DFT results

TiBrCl (space group #216) / PET-OMat-S (machine-learned potential) / energy difference ΔE with respect to the P4/nmm ordered configuration: -4.279 meV/atom
ordered Sn0.5Ge0.5O (space group #74) / SCAN (remark: doubtful: it includes the strain energy of another functional's geometry) / energy difference ΔE with respect to the P4/nmm ordered configuration: -12.96 meV/atom
AuGaTe2 (space group I41/amd) / DFT-PBEsol (remark: doubtful: it includes the strain energy of another functional's geometry) / energy difference ΔE with respect to the P4/nmm ordered configuration: -5.019 meV/atom
Nb2CN (space group Imm2) / revPBE (remark: doubtful: it includes the strain energy of another functional's geometry) / energy difference ΔE with respect to the P4/nmm ordered configuration: -10.17 meV/atom